Calculated properties

| formula | theory | remark | result | measured |
|---|---|---|---|---|
| InGaP2(001) [P-4m2] [zincblende (100)] with a FeS2(100) [Pa-3] overlayer | r2SCAN+rVV10 with HSE06 band edges | - | valence-band offset (FeS2 minus InGaP2) -0.99 eV; conduction-band offset (FeS2 minus InGaP2) -0.53 eV | - |
| I-42d CdGeAs2(101) on I-42d CdSiAs2(101), fit 2 | r2SCAN+rVV10 with HSE06 band edges | not checked against measurements | valence-band offset (CdGeAs2 minus CdSiAs2) 0.28 eV; conduction-band offset (CdGeAs2 minus CdSiAs2) -0.72 eV | - |
| Ti(10-10)/monolayer WSSe (Se side down) | r2SCAN+rVV10 with HSE06 band edges | this method failed a lab check: a barrier's change between two contacts, against spectra | n-type Schottky barrier height 0.858 eV; p-type Schottky barrier height 1.072 eV | - |
| interface between Ga(010) and β-YF3-structured YF3(111) | r2SCAN+rVV10 with HSE06 band edges | - | n-type Schottky barrier height 4.09 eV | - |
| Ge(111) contacted by NbGa3 | r2SCAN with HSE06 band edges | this method failed its lab check | n-type Schottky barrier height 0.77 eV; p-type Schottky barrier height -0.12 eV | - |
| KZnF3(100) [Pm-3m] with a BaTiO3(100) [P4mm] overlayer | r2SCAN+rVV10 with HSE06 band edges | - | valence-band offset (BaTiO3 minus KZnF3) 2.01 eV; conduction-band offset (BaTiO3 minus KZnF3) -1.08 eV | - |
| film of TiAl3(112) [I4/mmm] on Be(0001) [P63/mmc] | r2SCAN+rVV10 | - | interfacial work of separation 2.79 J m⁻²; minimum interfacial distance 2.33 Å; Φ(TiAl3) − Φ(Be) -1.14 eV | - |
| film of La2TiO5(001) [Pnma] on BaB2Se6(001) [Cmce] | r2SCAN+rVV10 | - | interfacial work of separation 0.33 J m⁻²; minimum interfacial distance 3.03 Å; interfacial dipole energy -0.44 eV | - |
| junction between Zn0.3125Mg0.6875S0.6875Se0.3125 and Mg0.1875Zn0.8125Se, strained to GaAs (001) | HSE06+SOC | - | conduction-band offset (Mg0.1875Zn0.8125Se minus Zn0.3125Mg0.6875S0.6875Se0.3125) -0.292 eV; valence-band offset (Zn0.3125Mg0.6875S0.6875Se0.3125 minus Mg0.1875Zn0.8125Se) -0.799 eV; calculated Eg(Zn0.3125Mg0.6875S0.6875Se0.3125) 3.581 eV; calculated Eg(Zn0.8125Mg0.1875Se) 2.490 eV | - |
| MoSi2(110)/monolayer SnO | r2SCAN+rVV10 | the sheet didn't stay whole | unrelaxed work of adhesion 1.523 J m⁻²; interlayer distance 2.659 Å; contact work function 4.159 eV; change in vacuum level upon adsorption of the 2D material -0.400 eV | - |
| film of TiAlN2(001) [P4/mmm] [rock salt (100)] on HfB2(10-11) [P6/mmm] | r2SCAN+rVV10 | - | interfacial work of separation 3.33 J m⁻²; minimum interfacial distance 2.20 Å; Φ(TiAlN2) − Φ(HfB2) -2.74 eV | - |
| interface between a-Zr0.7Al0.3O1.85 and 4H-SiC | r²SCAN | a learned potential made the glass | density of the insulating layer 4.710 g/cm³; relative permittivity of the insulating film at optical frequencies 4.056 | - |
| Si(111) contacted by Pt | r2SCAN with HSE06 band edges | - | n-type Schottky barrier height 0.66 eV; p-type Schottky barrier height 0.45 eV | Pt on Si: Schottky barrier for electrons 0.9 eV (n-type), Schottky barrier for holes 0.25 eV (p-type; thin platinum silicide layer forms at interface) |
| InPO4(011) [Cmcm] with a Nb3Te4(10-10) [P63/m] overlayer | r2SCAN+rVV10 with HSE06 band edges | this method failed a lab check: a barrier's change between two metals on one substrate | n-type Schottky barrier height 1.37 eV; p-type Schottky barrier height 3.16 eV | - |
| Si(111) contacted by C49-TiSi2, with interfacial B | r²SCAN | - | interfacial energy per unit area (γ_int) 1.35 J m⁻² | - |
| interface between a-Ta0.9Er0.1O2.4 and GaN | r2SCAN with hybrid band edges | a learned potential made the glass; this method failed a lab check: barrier for electrons; 4f levels left out | conduction band offset (Ta0.9Er0.1O2.4 minus GaN) 1.408 eV | - |
| BiOF(001) [P4/nmm] with an Er2O2Se(01-11) [P-3m1] overlayer | r2SCAN+rVV10 with HSE06 band edges | 4f levels left out | valence-band offset (Er2O2Se minus BiOF) 2.91 eV | - |
| junction between In0.5Al0.5As0.9375P0.0625 and InP, strained to InP (001) | HSE06+SOC | - | conduction-band offset (InP minus In0.5Al0.5As0.9375P0.0625) -0.247 eV; valence-band offset (In0.5Al0.5As0.9375P0.0625 minus InP) 0.160 eV; calculated Eg(In0.5Al0.5As0.9375P0.0625) 1.471 eV; calculated Eg(InP) 1.384 eV | - |
| film of BaSiN2(010) [Cmce] on KLaTe2(11-20) [R-3m] | r2SCAN+rVV10 | - | interfacial work of separation 0.49 J m⁻²; minimum interfacial distance 2.68 Å; interfacial dipole energy -2.25 eV | - |
| MoSr/a-ZrO2 interface | r²SCAN | a learned potential made the glass | metal work function after separation from the dielectric 2.811 eV; unrelaxed W_sep 2.805 J m⁻² | - |
| film of BaMg2P2(0001) [P-3m1] on BN(0001) [P63/mmc] | r2SCAN+rVV10 | - | interfacial work of separation 0.36 J m⁻²; minimum interfacial distance 2.90 Å; interfacial dipole energy 0.71 eV | - |
| Pnnm NiSb2(110) on I4mm BaSrTi2O6(110) [perovskite (100)] | r2SCAN+rVV10 with HSE06 band edges | this method failed a lab check: a barrier's change between two metals on one substrate | n-type Schottky barrier height 0.25 eV; p-type Schottky barrier height 3.05 eV | - |
| PtSTe/W0.25Mo0.75Se2 vdW heterojunction | HSE06 with r2SCAN's spin-orbit shift | - | calculated Eg(Mo0.75W0.25Se2) 1.776 eV; calculated Eg(PtSTe) 1.230 eV | - |
| film of As(0001) [R-3m] on Si3N4(0001) [P63/m] | r2SCAN+rVV10 | this method failed a lab check: work of separation | interfacial work of separation 0.93 J m⁻² | - |
| Ga(010) on SrO-ended SrTiO3(001) (cubic perovskite structure) | r2SCAN+rVV10 | - | interfacial distance 2.54 Å | - |
| K in Ti at 500 K | r²SCAN | - | free energy of grain boundary segregation -0.330 eV; GB segregation energy at the energetically preferred site -0.727 eV; volume increase per atom of solute in solid solution 12.694 Å3 | - |
| CdS(0001) contacted by Ti | r²SCAN | - | interfacial energy per unit area (γ_int) -1.85 J m⁻² | - |
| film of PbZrO3(001) [Pbam] (distorted by relaxation) on WN(10-12) [P-6m2] | r2SCAN+rVV10 | this method missed its lab check | out-of-plane ε∞ of the film 5.73 | - |
| Aea2 Si2CN4(100) on P63/mmc Ru(0001) | r2SCAN+rVV10 | this method missed its lab check | total (electronic + ionic) dielectric constant of the film's bulk phase along the interface normal 5.17; bulk ε∞,zz of the film material (z along the film normal) 2.85 | - |
| InGaP2(100) [P-4m2] [zincblende (110)] with a Ti5Se4(100) [I4/m] overlayer | r2SCAN+rVV10 with HSE06 band edges | this method failed a lab check: a barrier's change between two metals on one substrate | n-type Schottky barrier height 0.50 eV; p-type Schottky barrier height 1.28 eV | - |
| film of TiC(100) [Fm-3m] on GeTe(100) [Fm-3m] | r2SCAN+rVV10 | this method failed a lab check: work of separation | interfacial work of separation 0.94 J m⁻² | - |
| YSi3/a-HfO2 interface | r2SCAN with HSE06 band edges | a learned potential made the glass; doubtful | p-type Schottky barrier height 4.337 eV | - |